Formula  Space group  Method  Lowest optical phonon frequency at Γ (imaginary shown as negative) [cm-1]
MgHgZn2Te4  Cm, No. 8  PET-OMat-S (machine-learned potential)  25.26
wurtzite CdS  P63mc  DFT (LDA)  41.59